Calculated properties

compound  system  functional  remark  result
clean W(110) surface  reaction Hf(OiPr)4 → Hf(OiPr)3* + OiPr* (Hf(OiPr)4 = tetraisopropoxohafnium) at a full inhibitor layer of butanethiol (bound by BuSH → C4H9S* + ½ H2; 6.1 per nm²), less one molecule per cell,, 1.48 nm² surface unit cell, gas-phase pressure of 10 Pa  transition-state theory on r²SCAN+rVV10  not checked against measurements; from a constrained structure, not a true saddle; the final products' energy is unknown; the reference layer relaxed to a lower form; with estimated vibrations  log10(net TOF / s⁻¹) at 150 °C, without competing reactions -66.5; log10(net TOF / s⁻¹) at 250 °C, without competing reactions -54.9; log10(net TOF / s⁻¹) at 350 °C, without competing reactions -47.0
amorphous HfO2 surface bearing 6.7 OH groups per nm²  reaction InCp → In* + C5H5* (InCp = (cyclopentadienyl)indium), 1.19 nm² surface unit cell, gas-phase pressure of 10 Pa  transition-state theory on r²SCAN+rVV10  this method missed its lab check on sticking probabilities; one patch of a glass that a learned potential made; the product can fall back, so it assumes a further step that takes 1 s; with estimated vibrations  log10(net TOF / s⁻¹) at 150 °C, without competing reactions -8.3; log10(net TOF / s⁻¹) at 250 °C, without competing reactions -9.2; log10(net TOF / s⁻¹) at 350 °C, without competing reactions -9.8; log10(net TOF / s⁻¹) at 450 °C, without competing reactions -10.3
clean Ru(0001) surface  reaction HfCp(NMe2)3 → C11H22HfN3* + H* (by C-H scission; HfCp(NMe2)3 = (cyclopentadienyl)tris(dimethylamido)hafnium) at a full inhibitor layer of butyltrihydroxysilane (bound by Si(nBu)(OH)3 → SiC4H11O3* + ½ H2; 5.1 per nm²), less one molecule per cell,, 1.57 nm² surface unit cell, gas-phase pressure of 10 Pa  transition-state theory on rev-vdW-DF2//r²SCAN+rVV10  not checked against measurements; a higher saddle may lie on the way; a product has no bond to the surface, and might desorb; an unconfirmed saddle; assumes that the H is carried off; the reference layer relaxed to a lower form; with estimated vibrations  log10(net TOF / s⁻¹) at 150 °C, without competing reactions -34.2; log10(net TOF / s⁻¹) at 250 °C, without competing reactions -29.0; log10(net TOF / s⁻¹) at 350 °C, without competing reactions -25.4
Si(100)(2×1) saturated with one NH2/H pair per dimer (all NH2 on one side of the row)  reaction Si-H* + Ru(dmbd)(CO)3 → Si-Ru(CO)3(dmbd·H)* (Ru(dmbd)(CO)3 = tricarbonyl(2,3-dimethylbutadiene)ruthenium), 1.18 nm² surface unit cell, gas-phase pressure of 10 Pa  transition-state theory on optB88-vdW//r²SCAN+rVV10  r2SCAN+rVV10 missed its lab check on sticking probabilities; the product can fall back, so it assumes a further step that takes 1 s; the saddle may be that of another motion; with estimated vibrations  log10(net TOF / s⁻¹) at 150 °C, without competing reactions -12.2; log10(net TOF / s⁻¹) at 250 °C, without competing reactions -12.6; log10(net TOF / s⁻¹) at 350 °C, without competing reactions -13.0; log10(net TOF / s⁻¹) at 450 °C, without competing reactions -13.2
bare Cu(111)  reaction HfI4 → HfI3* + I* at a full inhibitor layer of butylphosphonic acid (bound by BuPO3H2 → PC4H10O3* + ½ H2; 5.4 per nm²), less one molecule per cell,, 1.48 nm² cell, gas at 10 Pa  transition-state theory on r²SCAN+rVV10  not checked against measurements; a lower path may exist; from a constrained structure, not a true saddle; the inhibitors move aside, over an unknown barrier; the reference layer relaxed to a lower form; the top may be a constrained point on the way into the layer; with estimated vibrations  log10(net TOF / s⁻¹) at 150 °C, without competing reactions -23.7; log10(net TOF / s⁻¹) at 250 °C, without competing reactions -19.6; log10(net TOF / s⁻¹) at 350 °C, without competing reactions -16.7
clean (100) surface of TiN  reaction Mo(MeCp)(CO)2(NO) → O* + C8H7MoNO2* (Mo(MeCp)(CO)2(NO) = dicarbonyl(methylcyclopentadienyl)(nitrosyl)molybdenum) at a full inhibitor layer of acetylacetone (enol) (bound by Hacac → C5H7O2* + ½ H2; 3.4 per nm²), less one molecule per cell,, 1.78 nm² surface unit cell, gas-phase pressure of 10 Pa  transition-state theory on rev-vdW-DF2//r²SCAN+rVV10  not checked against measurements; from a constrained structure, not a true saddle; the rate leaves out the wait in a deeper state, so may be far too fast; the top may be a constrained point on the way into the layer; with estimated vibrations  log10(net TOF / s⁻¹) at 150 °C, without competing reactions -6.6
amorphous Si3N4 with 4.3 NH2 and 4.3 NH per nm²  reaction N-H* + Hf(NMe2)4 → N-Hf(NMe2)3* + HNMe2 (Hf(NMe2)4 = tetrakis(dimethylamido)hafnium) at a full inhibitor layer of octylphosphonic acid (bound by OctPO3H2 + NH2* → PC8H18O3* + NH3; 4.3 per nm²), 1.16 nm² cell, gas at 10 Pa  transition-state theory on rev-vdW-DF2//r²SCAN+rVV10  not checked against measurements; from a constrained structure, not a true saddle; its edge-sharing tetrahedra may be unusually reactive; one patch of a glass that a learned potential made; other bonds change too; the final products' energy is unknown; the slab has a lower form; with estimated vibrations  log10(net TOF / s⁻¹) at 150 °C, without competing reactions -152.2; log10(net TOF / s⁻¹) at 250 °C, without competing reactions -124.4; log10(net TOF / s⁻¹) at 350 °C, without competing reactions -105.5
amorphous SiO2 with 4.1 OH per nm²  reaction Ru(tmm)(CO)3 → Ru(tmm)(CO)2* + CO (Ru(tmm)(CO)3 = tricarbonyl(trimethylenemethane)ruthenium) at a full inhibitor layer of phenol (bound by phenol + OH* → C6H5O* + H2O; 4.1 per nm²), less one molecule per cell,, 1.45 nm² cell, gas at 10 Pa  transition-state theory on HSE06-D3(BJ)//r²SCAN+rVV10  not checked against measurements; a product has no bond to the surface, and might desorb; from a constrained structure, not a true saddle; one patch of a glass that a learned potential made; the constraint may raise the top; the slab has a lower form; with estimated vibrations  log10(net TOF / s⁻¹) at 150 °C, without competing reactions -28.7; log10(net TOF / s⁻¹) at 250 °C, without competing reactions -23.6; log10(net TOF / s⁻¹) at 350 °C, without competing reactions -20.1
clean Mo(110) surface  reaction MoO2Cl2 → MoO2Cl2* (between the inhibitors) at a full inhibitor layer of hexanethiol (bound by HexSH → C6H13S* + ½ H2; 5.9 per nm²), less one molecule per cell,, 1.54 nm² surface unit cell, gas-phase pressure of 10 Pa  transition-state theory on rev-vdW-DF2//r²SCAN+rVV10  not checked against measurements; from a constrained structure, not a true saddle; the adsorbed precursor is ionized, so this holds only at about one per cell; the inhibitors move aside, over an unknown barrier; the reference layer relaxed to a lower form; the top may be a constrained point on the way into the layer; with estimated vibrations  log10(net TOF / s⁻¹) at 250 °C, without competing reactions -1.9; log10(net TOF / s⁻¹) at 400 °C, without competing reactions -1.6; log10(net TOF / s⁻¹) at 550 °C, without competing reactions -1.4
wurtzite-phase ZnO(0001) hydroxylated to a coverage of 5.6 bridge-bonded OH per nm²  reaction Hf(NMe2)4 → Hf(NMe2)3* + NMe2* (Hf(NMe2)4 = tetrakis(dimethylamido)hafnium) at a full inhibitor layer of butanethiol (bound by BuSH + OH* → C4H9S* + H2O; 5.5 per nm²), 1.44 nm² surface unit cell, gas-phase pressure of 10 Pa  transition-state theory on r²SCAN+rVV10  not checked against measurements; from a constrained structure, not a true saddle; the final products' energy is unknown; the polar slab has an unscreened field; with estimated vibrations  log10(net TOF / s⁻¹) at 150 °C, without competing reactions -117.4; log10(net TOF / s⁻¹) at 250 °C, without competing reactions -96.4; log10(net TOF / s⁻¹) at 350 °C, without competing reactions -82.1